Calculated properties

At the r2SCAN+rVV10 level, Na2PbHgCl6 (space group R3) shows a mean Bader charge (Na) of 0.88 e, a mean Bader charge (Pb) of 1.34 e, a mean Bader charge (Hg) of 0.98 e and a mean Bader charge (Cl) of -0.68 e.

According to DFT (r2SCAN), Rb2Na3IO6 (space group C2/m) has a mean Bader charge (Rb) of 0.83 e, a mean Bader charge (Na) of 0.88 e, a mean Bader charge (I) of 3.54 e and a mean Bader charge (O) of -1.30 e.

At the DFT (r2SCAN) level, Ba2PtAu (space group Amm2, orthorhombic) shows a mean Bader charge (Ba) of 1.23 e, a mean Bader charge (Pt) of -1.37 e and a mean Bader charge (Au) of -1.09 e.

According to r2SCAN+rVV10, Li2Tl2NpTe4 (space group C2/m, monoclinic) has a mean Bader charge (Li) of 0.87 e, a mean Bader charge (Tl) of 0.50 e, a mean Bader charge (Np) of 1.69 e and a mean Bader charge (Te) of -1.11 e.

At the DFT (r2SCAN) level, Ca3Pd3Ga8 (space group C2/m, monoclinic) shows a mean Bader charge (Ca) of 1.36 e, a mean Bader charge (Pd) of -0.99 e and a mean Bader charge (Ga) of -0.14 e.

According to r2SCAN+rVV10, Rb2CdBr4 (space group P21/m, monoclinic) has a mean Bader charge (Rb) of 0.86 e, a mean Bader charge (Cd) of 0.98 e and a mean Bader charge (Br) of -0.67 e.

According to DFT (r2SCAN), NiIrPt (space group P4mm, tetragonal) has a mean Bader charge (Ni) of 0.41 e, a mean Bader charge (Ir) of -0.04 e and a mean Bader charge (Pt) of -0.37 e.

According to r2SCAN+rVV10, BaAg2SnTeS3 (space group P1) has a mean Bader charge (Ag) of 0.31 e, a mean Bader charge (Ba) of 1.51 e, a mean Bader charge (Sn) of 1.40 e, a mean Bader charge (Te) of -0.60 e and a mean Bader charge (S) of -0.97 e.

At the DFT (r2SCAN) level, YMgPt2 (space group P4/mmm, tetragonal) shows a mean Bader charge (Y) of 1.75 e, a mean Bader charge (Mg) of 1.62 e and a mean Bader charge (Pt) of -1.68 e.

At the r2SCAN+rVV10 level, C15H12ClN5O (space group P21) shows a mean Bader charge (C) of 0.22 e, a mean Bader charge (H) of 0.12 e, a mean Bader charge (O) of -1.25 e, a mean Bader charge (N) of -0.66 e and a mean Bader charge (Cl) of -0.25 e.

According to r2SCAN+rVV10, Tl2HfSnS5 (space group Cmc21, orthorhombic) has a mean Bader charge (Tl) of 0.63 e, a mean Bader charge (Hf) of 2.18 e, a mean Bader charge (Sn) of 1.55 e and a mean Bader charge (S) of -1.00 e.

According to DFT (r2SCAN), TlCoPuS3 (space group P21/m, monoclinic) has a mean Bader charge (Tl) of 0.66 e, a mean Bader charge (Co) of 0.70 e, a mean Bader charge (Pu) of 1.85 e and a mean Bader charge (S) of -1.07 e.

According to DFT (r2SCAN), SrCa2Pt2 (space group P4/mbm, tetragonal) has a mean Bader charge (Sr) of 0.93 e, a mean Bader charge (Ca) of 1.33 e and a mean Bader charge (Pt) of -1.80 e.

At the r2SCAN+rVV10 level, Ag2AtF·H2O (space group P21, monoclinic) shows a mean Bader charge (Ag) of 0.44 e, a mean Bader charge (O) of -1.27 e, a mean Bader charge (H) of 0.66 e, a mean Bader charge (At) of -0.13 e and a mean Bader charge (F) of -0.79 e.

According to DFT (r2SCAN), HfRuPtGa (space group I-4m2, tetragonal) has a mean Bader charge (Hf) of 1.76 e, a mean Bader charge (Ru) of -0.78 e, a mean Bader charge (Pt) of -1.36 e and a mean Bader charge (Ga) of 0.38 e.

According to r2SCAN+rVV10, C8H6Cl3NO (space group Pc) has a mean Bader charge (C) of 0.29 e, a mean Bader charge (H) of 0.15 e, a mean Bader charge (O) of -1.25 e, a mean Bader charge (N) of -1.34 e and a mean Bader charge (Cl) of -0.22 e.

At the DFT (r2SCAN) level, Ba3Sn13 (space group Amm2, orthorhombic) shows a mean Bader charge (Ba) of 1.23 e and a mean Bader charge (Sn) of -0.28 e.

According to r2SCAN+rVV10, BaLa2P (space group R3m, rhombohedral) has a mean Bader charge (Ba) of 0.15 e, a mean Bader charge (La) of 0.92 e and a mean Bader charge (P) of -1.98 e.

According to DFT (r2SCAN), NpIr3B2 (space group P6/mmm, hexagonal) has a mean Bader charge (Np) of 1.47 e, a mean Bader charge (Ir) of -0.52 e and a mean Bader charge (B) of 0.05 e.

According to DFT (r2SCAN), Ga3AlO6 (space group P-1) has a mean Bader charge (Ga) of 1.97 e, a mean Bader charge (Al) of 2.59 e and a mean Bader charge (O) of -1.42 e.

According to DFT (r2SCAN), TiNbPd (space group P-3m1, trigonal) has a mean Bader charge (Ti) of 1.07 e, a mean Bader charge (Nb) of 0.14 e and a mean Bader charge (Pd) of -1.21 e.

At the DFT (r2SCAN) level, SrTiSi3O9 (space group P-6c2, hexagonal) shows a mean Bader charge (Sr) of 1.73 e, a mean Bader charge (Ti) of 2.45 e, a mean Bader charge (Si) of 3.33 e and a mean Bader charge (O) of -1.58 e.

At the DFT (r2SCAN) level, Fr2RbIrF6 (space group Fm-3m, cubic) shows a mean Bader charge (Fr) of 0.94 e, a mean Bader charge (Rb) of 0.90 e, a mean Bader charge (Ir) of 1.70 e and a mean Bader charge (F) of -0.75 e.

At the DFT (r2SCAN) level, NpCu4Al8 (space group I4/mmm, tetragonal) shows a mean Bader charge (Np) of 1.00 e, a mean Bader charge (Cu) of -1.40 e and a mean Bader charge (Al) of 0.57 e.

At the DFT (r2SCAN) level, Ta4Nb2Au3C3 (space group C2/c) shows a mean Bader charge (Ta) of 1.59 e, a mean Bader charge (Nb) of 1.47 e, a mean Bader charge (Au) of -1.07 e and a mean Bader charge (C) of -2.02 e.

According to DFT (r2SCAN), Y2Sc2Si2C (space group I4/mmm, tetragonal) has a mean Bader charge (Y) of 1.72 e, a mean Bader charge (Sc) of 1.60 e, a mean Bader charge (Si) of -2.22 e and a mean Bader charge (C) of -2.20 e.

According to DFT (r2SCAN), La3Cu3Au (space group Imm2) has a mean Bader charge (La) of 1.26 e, a mean Bader charge (Cu) of -0.85 e and a mean Bader charge (Au) of -1.24 e.

According to DFT (r2SCAN), CaAg5 (space group F-43m, cubic) has a mean Bader charge (Ca) of 1.43 e and a mean Bader charge (Ag) of -0.29 e.

According to DFT (r2SCAN), Zr2Ti5Ni2Al (space group P4/mbm, tetragonal) has a mean Bader charge (Zr) of 0.76 e, a mean Bader charge (Ti) of 0.88 e, a mean Bader charge (Ni) of -2.21 e and a mean Bader charge (Al) of -1.52 e.

At the r2SCAN+rVV10 level, Ba5IrBr5 (space group C2/m, monoclinic) shows a mean Bader charge (Ba) of 1.31 e, a mean Bader charge (Ir) of -2.36 e and a mean Bader charge (Br) of -0.83 e.

According to DFT (r2SCAN), Y3Mg3Pd2Ga (space group P-62m, hexagonal) has a mean Bader charge (Y) of 1.56 e, a mean Bader charge (Mg) of 1.33 e, a mean Bader charge (Pd) of -2.80 e and a mean Bader charge (Ga) of -3.08 e.

At the DFT (r2SCAN) level, Nd3BeCrS7 (space group P63) shows a mean Bader charge (Nd) of 1.98 e, a mean Bader charge (Be) of 1.68 e, a mean Bader charge (Cr) of 1.36 e and a mean Bader charge (S) of -1.28 e.